Computed values

* missing O atom near the interface of amorphous HfO2 with amorphous InGaZn4O7, 4.0 Å from interface 1 in a-InGaZn4O7, coordinated by 1 In and 3 Zn: HSE (remark: one site in one model; this method missed its lab check) 115In isotropic hyperfine interaction at the main spin-bearing atom, charge state +1 2426.1 MHz
* an O vacancy near the interface of amorphous Al2O3 on amorphous InGaZn4O7, 5.0 Å into the amorphous InGaZn4O7 from interface 2, at a site bonded to 1 Ga + 3 In + 1 Zn: HSE (remark: one site in one model; this method missed its lab check) 115In isotropic hyperfine interaction at the main spin-bearing atom, charge state +1 4363.4 MHz
* an O vacancy near the interface of amorphous SiO2 on amorphous InGaZnO4, 3.1 Å into the amorphous InGaZnO4 from interface 2, at a site bonded to 1 Ga + 1 In + 1 Zn: HSE (remark: one site in one model; this method missed its lab check) 115In isotropic hyperfine interaction at the main spin-bearing atom, charge state +1 3886.7 MHz
* an As vacancy near the interface of Al2O3 on cation-terminated In0.5Ga0.5As(001), 4.8 Å into the In0.5Ga0.5As from interface 2, the lower cation-terminated (001) face of In0.5Ga0.5As against Al2O3, at a site bonded to 2 Ga + 2 In: HSE (remark: one site in one model; this method missed its lab check) 115In isotropic hyperfine interaction at the main spin-bearing atom, charge state 0 4608.0 MHz